Computed values

a single Ge adatom on Al(100)
functional: r2SCAN+rVV10
nearest-neighbor Al distance at the saddle point of the minimum-barrier hop: 2.49 Å
z_TS − z_top(clean) for the lowest-barrier hop: 1.91 Å
unsigned Hirshfeld spin moment of the adatom in the transition state for the easiest hop: 0.00 μ_B